According to r2SCAN+rVV10, K4Na14Ba9O18 [C2/m] has an energy of formation of -1.92 eV/atom. At the r2SCAN+rVV10 level, Ge3 Ni11 S2 [#139] shows an energy of formation of -0.33 eV/atom. According to HSE06, As1 In3 Rh6 S4 [#3] has an energy of formation of -0.66 eV/atom. At the HSE06 level, Hf1 O4 Sr2 [#55] shows an energy of formation of -3.22 eV/atom. According to r2SCAN, Ga2 Mg1 Te4 [#82] has an energy of formation of -0.60 eV/atom. At the r2SCAN level, lithium orthoniobate [#31] shows an energy of formation of -2.61 eV/atom. According to r2SCAN, Cu1 Li2 O4 V1 [#31] has an energy of formation of -2.16 eV/atom. According to r2SCAN+rVV10, ordered InAs<sub>0.25</sub>P<sub>0.75</sub> [#31] has an energy of formation of -0.35 eV/atom. At the r2SCAN level, Mg1 N4 Ta2 Zr1 [#164] shows an energy of formation of -1.47 eV/atom. At the PBEsol level, As1 Cs1 Ir1 Pt1 Si1 [#44] shows an energy of formation of -0.48 eV/atom. At the r2SCAN+rVV10 level, Al2 Ga7 Li2 Na1 Ti8 [#129] shows an energy of formation of -0.44 eV/atom. According to r2SCAN+rVV10, gold [#194] has an energy of formation of 0.11 eV/atom.